First-principles data

formula	symmetry	case	functional	remark	result
AlNiMnW	F-43m, #216	+1.5% shear, axes [001] and [110]	r2SCAN	-	minimum optical phonon frequency ω_min at the Γ point (imaginary modes negative) 179.2 cm-1
Cs2SbOF5	I4mm, #107	cell parameters taken from Cs2BiOF5	r2SCAN	-	minimum optical phonon frequency ω_min at the Γ point (imaginary modes negative) 39.79 cm-1; ε_∞ (isotropic average) 2.077; n_avg (long-wavelength limit, mean over directions) 1.441; birefringence Δn (n_e − n_o) 0.011
Bi2Au3Na2Cs	R-3m, #166	-	PBEsol	doubtful: it relaxed to a cell whose proportions differ from the given one's by over 8%	minimum optical phonon frequency ω_min at the Γ point (imaginary modes negative) 39.14 cm-1
Ta2Zr2C3Si	Imm2, #44	-	PET-MAD-S 1.6 (machine-learned potential)	-	minimum optical phonon frequency ω_min at the Γ point (imaginary modes negative) 50.55 cm-1
ordered Si0.5Ge0.125Sn0.375	P2, #3	-1.2% axial strain in the [001] direction	r2SCAN	-	minimum optical phonon frequency ω_min at the Γ point (imaginary modes negative) 59.05 cm-1
ZnTeO4	P2/c, #13	external pressure of 8 GPa	r2SCAN	-	minimum optical phonon frequency ω_min at the Γ point (imaginary modes negative) 136.5 cm-1
SiS	Cmc21, #36	(010) biaxial strain, ε = +3%	rVV10	-	minimum optical phonon frequency ω_min at the Γ point (imaginary modes negative) 29.50 cm-1
Cs2RbZn3H9	R-3m	-	PBEsol	-	minimum optical phonon frequency ω_min at the Γ point (imaginary modes negative) -455.6 cm-1